Calculations on Pt5Se6Te4 [P3m1, #156] (+0.75% [11-20] uniaxial strain) with rVV10 yield a density of states within about 0.4 eV of the Fermi energy of 0.369 states/eV per atom, a strain energy per atom of 0.430 meV atom⁻¹ and a σ_uniaxial (tensile > 0) of 0.782 GPa. Calculations on Nb2WVC4 [Cm, #8] with SOGGA11 yield a density of states within about 0.2 eV of the Fermi energy of 0.702 states/eV per atom. Calculations on Mg4ZnS5 [I-4m2, #119] with SevenNet-0 (machine-learned potential) yield a formation energy from the elements of -1.29 eV per atom. Calculations on Ag4Zn2Al [Cmmm] with PET-OMat-S (machine-learned potential) (remark: without LO-TO splitting) yield a highest-frequency Γ mode without LO–TO splitting of 266 cm^-1.